DFT results

compound & space group & theory & color coordinate L* & a* coordinate in CIELAB color space & CIELAB b* (+ yellow, − blue) & CIELAB chroma C* \\
\hline
Ba2Mg4Sn3Sb & P-4m2 & r²SCAN & 75 & -3 & -5 & 6 \\
Pt5Ge2 & C2/c & r²SCAN & 80 & 0.00 & 5 & 5 \\
CuMg3Pt12 & No. 123 & r²SCAN & 85 & 1 & 3 & 3 \\
PdYZn & No. 12 & r²SCAN & 81 & 4 & 14 & 14 \\
Y4Ge3 & I-43d & r²SCAN & 73 & -1 & 8 & 8 \\
DySbSc & No. 129 & r2SCAN+rVV10 & 67 & 4 & 0.00 & 4 \\
Sc4SnO & C2/c & r²SCAN & 74 & 1 & 1 & 1 \\
FeRh3Zn2 & No. 123 & r²SCAN & 80 & 1 & -2 & 2 \\
AgPt6Zn10 & No. 162 & r²SCAN & 85 & 4 & 9 & 10 \\
CaGe2Ni & No. 63 & r²SCAN & 70 & 5 & 4 & 6 \\
Rh2Sn2Sr & No. 129 & r²SCAN & 79 & 0.00 & 7 & 7 \\
Pd4YZn3 & No. 166 & r²SCAN & 79 & 7 & 10 & 12 \\
La2RhZn3 & No. 25 & r²SCAN & 80 & 4 & 3 & 5 \\
AlC3Th3 & No. 123 & r²SCAN & 72 & 0.00 & 2 & 2 \\
La4Pd12Ga & Im-3m & r²SCAN & 74 & -1 & -2 & 2 \\
AuN2Zr4 & No. 63 & r²SCAN & 76 & 2 & 5 & 5 \\
AlNZr6 & No. 148 & r²SCAN & 77 & 2 & 2 & 2 \\
Hf5MoZn4 & No. 123 & r²SCAN & 77 & 0.00 & 3 & 3 \\
NiPd4Zn5 & No. 123 & r²SCAN & 79 & 3 & 5 & 6 \\
As2La4SSn & No. 10 & r2SCAN+rVV10 & 63 & -1 & 0.00 & 1 \\
Bi3Ca5O & No. 140 & r2SCAN+rVV10 & 62 & 7 & -13 & 15 \\
CuGaNiZn & No. 99 & r²SCAN & 73 & 7 & 1 & 7 \\
AlNiRuZr & No. 216 & r²SCAN & 72 & 1 & -4 & 4 \\
TaIr2Cu & I4/mmm & r²SCAN & 75 & 7 & -4 & 8 \\